Computed values

Formula & System & Theory & Remark & Transition-state destabilization relative to the clean surface, both energies referenced to the gas (positive = less stable) [eV] \\
\hline
breakdown of Zn(C$_{2}$H$_{5}$)$_{2}$* into Zn(C$_{2}$H$_{5}$)* and C$_{2}$H$_{5}$* on an Ru(0001) surface carrying a preadsorbed O layer of 9.8 atoms per nm² & lateral cell area: 1.02 nm² & optB88-vdW//rev-vdW-DF2 & the same calculation in rev-vdW-DF2 missed its lab check on clean surfaces' barriers; the clean surface's value is doubtful; it binds differently on the clean surface & -0.02 \\
the reaction O2* → 2 O* on Ir(111) precovered with 2.5 Me-amd per nm² & 1.61 nm² cell, Me-amd: N,N'-dimethylacetamidinate & r2SCAN+rVV10//rev-vdW-DF2 & the same calculation in rev-vdW-DF2 missed its lab check on clean surfaces' barriers; the clean surface's cell may differ in width & -0.42 \\
CH$_{3}$OH(ads) → CH$_{2}$OH(ads) + H(ads) on Rh(111) with 1.3 nm⁻² of preadsorbed hexafluoroacetylacetonate & 1.57 nm² cell, hfac: hexafluoroacetylacetonate & optB88-vdW//rev-vdW-DF2 & the same calculation in rev-vdW-DF2 missed its lab check on clean surfaces' barriers; the clean surface's cell may differ in width & -0.44 \\
reaction of adsorbed CH$_{3}$CH$_{2}$OH with adsorbed Cl to give adsorbed CH$_{3}$CH$_{2}$O and adsorbed HCl on Mo(110) pre-covered with 8.0 Cl atoms per nm² & lateral cell area: 1.12 nm² & optB88-vdW//rev-vdW-DF2 & the same calculation in rev-vdW-DF2 missed its lab check on clean surfaces' barriers; the barrier may be too high, as the path starts above the reactants' lowest state; the layer rearranges into a higher form than its reference, and a lower one may exist; it binds differently on the clean surface & 1.51 \\
the reaction CoH(PF3)4* → CoH(PF3)3* + PF3* on Co/Si-terminated CoSi(100) precovered with 5.1 CH3 per nm² & 1.56 nm² cell & RPBE//rev-vdW-DF2 & only an estimate, as no saddle converged; the clean surface's value is doubtful & 1.89 \\